When an In atom (with a share of the trapped electrons; neighbours O at 2.12, 2.20, 2.30 and 2.44 Å; nearest metal Zn at 2.60 Å; 1.69 Å from the defect) at an O vacancy (charge 0; the missing O was bonded to 1 In, 1 Ga and 1 Zn; nearest metals Zn at 1.7 Å, In at 1.7 Å, Ga at 2.8 Å, In at 3.1 Å and Ga at 3.3 Å) in amorphous InGaZnO4 of low density (5.24 g/cm³) is calculated with HSE06 on r²SCAN geometries (remark: such values missed their lab check, which had only other elements; a learned potential made the glass; the sign means little, as η is near 1), the ¹¹⁵In NMR quadrupolar coupling parameter C_Q is 302 MHz and the ηQ is 0.94.